Simulation summary

r2SCAN predicts that K2Ca2(CO3)3 [R3] has a largest ω_LO among the polar modes of 1531 cm⁻¹.
r²SCAN + spin-orbit coupling gives p-type transport in Ba2GeP2 [P21/c] (remark: The undoped crystal's own electrons and holes change the coefficient by 10 μV/K or more up to 10¹⁸ per cm³ at 600 K and up to 10¹⁹ at 900 K, and the second set's often at heavier doping and lower temperature too. Those values, of which some even have their sign reversed, hang on the gap, and on giving electrons and holes the same relaxation time. r2SCAN usually makes a gap too narrow. HSE06 gives these bands a gap of 0.94 eV) a thermopower at 900 K for a doping level of 1e+18 cm⁻³ of -159 μV K⁻¹, a thermopower at 900 K for a doping level of 1e+19 cm⁻³ of 289 μV K⁻¹, a thermopower at 900 K for a doping level of 1e+20 cm⁻³ of 307 μV K⁻¹ and a thermopower at 900 K for a doping level of 1e+21 cm⁻³ of 122 μV K⁻¹.
r2SCAN gives Tb2SnS5 [Pbam] (remark: without LO-TO splitting) a highest phonon wavenumber at q = 0 (without LO–TO splitting) of 347 cm⁻¹.
r2SCAN predicts that ZnInPS [R3m] has a mean on-site interatomic force constant (IFC) for Zn of 82 N/m, a mean on-site interatomic force constant (IFC) for In of 167 N/m, a mean on-site interatomic force constant (IFC) for P of 196 N/m and a mean on-site interatomic force constant (IFC) for S of 113 N/m.
HSE06 + spin-orbit coupling predicts that Ca4Hf4O11 [Pm] has an intrinsic carrier concentration at 900 K of 7.8e+15 cm^-3.
r²SCAN+U predicts that AgMn3O8 [C2/m] (at T = 600 K) has a κ_ph of 2.3 W/m-K, an isotopically pure κ_ph of 2.3 W/m-K, a phonon thermal conductivity for a grain size of 100 nm of 2.0 W/m-K, a thermal diffusivity of the lattice of 0.74 mm²/s, a constant-volume heat capacity of 3.06 MJ/(m³ K) and a heat-capacity-weighted anharmonic phonon linewidth as a percentage of frequency of 6.5.
r²SCAN+U predicts that CuMn(PO4)2 [P21/m] (at T = 300 K) has a frequency below which phonons contribute 50% of κ_L of 70 cm⁻¹ and a frequency below which phonons contribute 90% of κ_L of 291 cm⁻¹.
r2SCAN gives CaMg2N2 (calcium magnesium nitride) [P-3m1] (at T = 600 K) a κ_ph of 7.3 W/m-K, an isotopically pure κ_ph of 7.4 W/m-K, a phonon thermal conductivity for a grain size of 100 nm of 5.9 W/m-K, a thermal diffusivity of the lattice of 2.5 mm²/s, a constant-volume heat capacity of 2.97 MJ/(m³ K) and a heat-capacity-weighted anharmonic phonon linewidth as a percentage of frequency of 3.6.
r²SCAN+U and HSE06 gives MgCoGe2O6 [P-1] a static dielectric constant of 8.3.
r²SCAN+U gives Cr2VO5 [I41/amd] (at T = 300 K) a κ_ph of 15 W/m-K, an isotopically pure κ_ph of 15 W/m-K, a phonon thermal conductivity for a grain size of 100 nm of 10 W/m-K, a thermal diffusivity of the lattice of 6.1 mm²/s, a constant-volume heat capacity of 2.53 MJ/(m³ K) and a heat-capacity-weighted anharmonic phonon linewidth as a percentage of frequency of 1.4.
r²SCAN+U and HSE06 predicts that Co2FeGeO6 [R3] (remark: signs depend on the cell's orientation) has a piezoelectric charge coefficient d11 of 0.2 pC/N, a piezoelectric charge coefficient d14 of -0.4 pC/N, a piezoelectric charge coefficient d15 of 8.2 pC/N, a piezoelectric charge coefficient d22 of 2.3 pC/N, a piezoelectric charge coefficient d31 of 0.0 pC/N and a piezoelectric charge coefficient d33 of 0.8 pC/N.
r2SCAN predicts that RbGd3F10 [P63mc] (at T = 300 K) has a frequency below which phonons contribute 50% of κ_L of 40 cm⁻¹ and a frequency below which phonons contribute 90% of κ_L of 84 cm⁻¹.